Q: What does rev-vdW-DF2 give for CH₃CHOH on PF₃/Rh(111) at a precoverage of 3.0 PF₃/nm² (simulation cell of 1.01 nm² in the surface plane)?
A: The q_Bader(ads) is 0.01 e, the adsorption-induced work function change is -0.44 eV and the upper end of the adsorbate's harmonic vibrational spectrum is 3518 cm-1.

Q: What does rev-vdW-DF2 give for AlH3(N(CH3)3) adsorbed on Ir(111) precovered with 1.9 hfac per nm² (1.61 nm² cell, hfac: hexafluoroacetylacetonate) (remark: it may split as it lands)?
A: The q_Bader(ads) is 1.59 e, the adsorption-induced work function change is -1.25 eV and the upper end of the adsorbate's harmonic vibrational spectrum is 3058 cm-1.